Simulation summary

Pd_3 adsorbed on 4H-SiC(0001) precovered with 1 ML of H (one atop each topmost Si), lowest form found, including any reaction with the surface; r2SCAN+rVV10 (remark: it reacts with the surface, and a lower structure may well be missing); shortest Pd-Pd distance in the cluster: 2.70 Å; shortest adsorbate–H(surface) distance: 1.76 Å; Q_Bader of the cluster: -0.27 e; cluster net spin magnetic moment from Hirshfeld analysis: 0.0 μB; cluster–substrate binding energy excluding the relaxation of the detached cluster (positive = bound): 6.29 eV